At the r2SCAN+rVV10 level, a Si monomer on Mg(0001) shows a distance to the nearest Mg atom (at the easiest hop's saddle) of 2.61 Å, a height above the clean surface's outermost atom (at the easiest hop's saddle) of 1.78 Å and a magnitude of its Hirshfeld spin moment (at the easiest hop's saddle) of 0.00 μB.